Simulation summary

r2SCAN+rVV10 gives a 4-atom Pd cluster on bare CoSi2(111), ending in a Si-Co-Si trilayer (lowest flat-lying form) a d_min(Pd-Pd) in the cluster of 2.86 Å, a shortest bond length to surface Si of 2.38 Å, a cluster net charge from Bader analysis of -1.56 e, a net spin magnetization of the cluster by Hirshfeld partitioning of 0.0 Bohr magnetons and an adhesion energy from a single-point free-cluster reference at the supported geometry (positive if bound) of 16.24 eV.